Np2PON (space group P3m1) was studied in r2SCAN meta-GGA, where its bulk modulus B equals 138 GPa.

CsGaHP3O10 (space group Pca2_1) was studied in r²SCAN shifted to the HSE06 gap, where its RI (long-wavelength limit) equals 1.55, its high-frequency relative permittivity equals 2.41, its refractive index at 589 nm equals 1.56, its optical birefringence (λ → ∞) equals 0.004, its birefringence Δn at 589 nm equals 0.004 and its V-number equals 81.